Simulation summary

cobalt osmium oxide CoOsO₄ [F-43m, No. 216]; PBE; calculated band gap 0.00 eV
sodium lanthanum tin sulfide NaLa₃SnS₃ [Pm-3m, No. 221]; HSE06; calculated band gap 0.00 eV
BiBa₂O₃I [P2₁, No. 4]; HSE06; calculated band gap 4.65 eV
magnesium ruthenium hydride Mg₂RuH₆ [Fm-3m, No. 225]; HSE06; calculated band gap 4.53 eV
Cs2TlBiF6 [Fm-3m]; DD-r²SCANH with spin-orbit coupling; calculated band gap 4.24 eV
strontium chromium oxide SrCrO₂ [Amm2, No. 38]; r2SCAN; calculated band gap 0.98 eV
ZrTc2O6 [P-31m]; r2SCAN; calculated band gap 1.82 eV
manganese technetium bromide MnTcBr₆ [Imm2, No. 44]; r²SCAN+U+rVV10; calculated band gap 0.97 eV
niobium bromide NbBr₄ [C2/m, No. 12]; HSE06; calculated band gap 1.76 eV
TlSi2BTe6 [P1]; HSEsol; calculated band gap 1.89 eV
thallium magnesium chloride TlMgCl₃ [Pnma, No. 62]; r²SCAN+rVV10; calculated band gap 3.19 eV
potassium zinc tungsten oxide K₂Zn₂W₃O₁₂ [R3, No. 146]; r2SCAN; calculated band gap 4.62 eV